Calculated properties

| Compound | Space group | System | Functional | Distance between the In-Bi neighbours that the load stretches most (at 0% shear strain) [Å] | Distance between the In-Bi neighbours that the load stretches most (at 1.4% shear strain) [Å] | Distance between the In-Bi neighbours that the load stretches most (at 3.5% shear strain) [Å] | Distance between the In-Bi neighbours that the load stretches most (at 7% shear strain) [Å] | Distance between the In-Bi neighbours that the load stretches most (at 10.5% shear strain) [Å] | Distance between the In-Bi neighbours that the load stretches most (at 14% shear strain) [Å] |
|---|---|---|---|---|---|---|---|---|---|
| InP (indium monophosphide) | #216 | ordered substitutional alloy with Bi occupying 1/8 of the P sites, neutral In8P7Bi cell of symmetry F-43m, in shear on (111) along [11-2], other stresses relaxed | r2SCAN meta-GGA | 2.770 | 2.772 | 2.775 | 2.781 | 2.787 | 2.792 |